Calculated properties

Calculations on Na2TiCl4 (space group Pbam) with r2SCAN+U yield a second-order elastic constant C44 of 16.4 GPa, a second-order elastic constant C55 of 10.5 GPa and a second-order elastic constant C66 of 14.1 GPa.

With r²SCAN, we obtain for YMoB3 (space group P21/m) a second-order elastic constant C11 of 410 GPa, a second-order elastic constant C12 of 68.4 GPa, a second-order elastic constant C13 of 117 GPa, a second-order elastic constant C22 of 483 GPa, a second-order elastic constant C23 of 92.4 GPa and a second-order elastic constant C33 of 388 GPa.

Calculations on MgHfIrIn (space group P4mm) with r²SCAN yield a second-order elastic constant C11 of 169 GPa, a second-order elastic constant C12 of 63.2 GPa, a second-order elastic constant C13 of 65.3 GPa, a second-order elastic constant C33 of 92.6 GPa, a second-order elastic constant C44 of 68.9 GPa and a second-order elastic constant C66 of 75.3 GPa.

With r²SCAN, we obtain for RuNb₄S₈ (space group P6₃/mmc) a second-order elastic constant C11 of 223 GPa, a second-order elastic constant C12 of 65.6 GPa, a second-order elastic constant C13 of 47.1 GPa, a second-order elastic constant C33 of 178 GPa and a second-order elastic constant C44 of 68.5 GPa.

With r2SCAN+rVV10, we obtain for CdZnTe2 (space group I-42d) a second-order elastic constant C11 of 63.3 GPa, a second-order elastic constant C12 of 39.7 GPa, a second-order elastic constant C13 of 39.5 GPa, a second-order elastic constant C33 of 60.7 GPa, a second-order elastic constant C44 of 25.6 GPa and a second-order elastic constant C66 of 25.6 GPa.

With r²SCAN, we obtain for BaSr₅Zn₆ (space group Cmmm) a second-order elastic constant C44 of 19.8 GPa, a second-order elastic constant C55 of 19.9 GPa and a second-order elastic constant C66 of 15.0 GPa.

Calculations on Y₃Pd₄Zn₄ (space group Immm) with r²SCAN yield a second-order elastic constant C11 of 138 GPa, a second-order elastic constant C12 of 97.4 GPa, a second-order elastic constant C13 of 79.4 GPa, a second-order elastic constant C22 of 128 GPa, a second-order elastic constant C23 of 75.5 GPa and a second-order elastic constant C33 of 151 GPa.

Calculations on FeSi2 (space group Cmce) with r²SCAN yield a second-order elastic constant C11 of 369 GPa, a second-order elastic constant C12 of 98.4 GPa, a second-order elastic constant C13 of 77.4 GPa, a second-order elastic constant C22 of 418 GPa, a second-order elastic constant C23 of 117 GPa and a second-order elastic constant C33 of 411 GPa.